First-principles data

Within r²SCAN, SnPtS4 [P-4m2] (+2% uniaxial strain along [001]) is found to have a cell volume per atom of 22.3 Å³ per atom.
Al2Y3 [#123] (at 6 GPa) was studied in OFR2, where its D(E) averaged from about 0.2 eV below to about 0.2 eV above E_F equals 0.630 states/eV per atom.
ordered MnGe0.5Sn0.5 [#123] (on the lattice of Mn2GeAl) was studied in PBEsol, where its D(E) averaged from about 0.2 eV below to about 0.2 eV above E_F equals 0.882 states/eV per atom, its mean carrier speed at the Fermi energy equals 2.906 10⁵ m/s, its spin polarisation near the Fermi level equals -52.01 %, its largest single-site spin moment (m_max) equals 0.745 μ_B, its magnetocrystalline anisotropy per atom (positive favours an easy axis over an easy plane) equals 0.004 meV/atom and its K_u equals 0.052 MJ/m³.
Within MACE-MPA-0 (machine-learned potential), BaCaTi2O6 [#38] (-1.5% biaxial strain in the (010) plane) is found to have a strain energy of 5.196 meV/atom and a mean in-plane stress σ_∥ (positive = tensile) of -4.560 GPa.